Calculated properties

low-density amorphous InGaZnO4 (5.53 g/cm³), O atom (neighbours Ga at 1.84 Å (which has 4 O), In at 2.10 Å (4 O), In at 2.14 Å (4 O); 3.48 Å from the defect) at an O vacancy (charge 0; the missing O was bonded to 3 In and 1 Zn; nearest metals In at 1.7 Å, Zn at 2.0 Å, In at 2.5 Å, In at 2.9 Å and In at 2.9 Å), 1 eV smearing, energy calibration from the experimental ZnO peak position by r2SCAN with a full core hole (remark: not checked against measurements; a learned potential made the glass) => O K-edge absorption cross section at the 1st of 3 peaks 0.94 Mb, oxygen K-edge photoabsorption cross section at peak 2 of 3 0.90 Mb, photoabsorption cross-section σ at the 3rd of 3 O K-edge peaks 0.57 Mb